First-principles data

DFT (r2SCAN) gives a Zn atom (neighbours O at 1.88, 1.92, 1.96 and 2.02 Å; H at 1.98 Å; nearest metal Zn at 3.04 Å; 1.98 Å from the defect) at interstitial H (charge 0; as H on metal; nearest metals Zn at 2.0 Å, Ga at 2.3 Å, Ga at 2.5 Å, Zn at 2.6 Å and Zn at 2.7 Å) in InGaZnO₄ in the amorphous phase (remark: a learned potential made the glass; the structure isn't a minimum in HSE06; this form is never the stable one in HSE06) an atomic s spin population ρs in the PAW sphere of -0.011 electrons, a p-projected spin density integrated over the atomic PAW sphere of -0.006 electrons and a d contribution to the atomic spin moment inside the PAW sphere of 0.053 electrons.